Computed values

Crystal  Symmetry  Functional  Result
Rb2NaAlO3  C2/m  r²SCAN  m*h (18° off [101]) 4.6 m_e; m*h (18° off [101̄]) 20 m_e; hole eff. mass (b direction) 24 m_e
Cr(BF₄)F  C2/c, monoclinic  r2SCAN+U  hole eff. mass (12° from bc-plane normal) 15 m_e; hole eff. mass (b direction) 18 m_e
BaMg₂Si₂O₇  C2/c, monoclinic  r²SCAN  hole mass 5° off the c-axis 7.7 m_e; hole eff. mass (5° from bc-plane normal) 11 m_e
Rb2BaTa2O7  I4/mmm  r²SCAN  m* of holes parallel to the (001) plane 2.5 m_e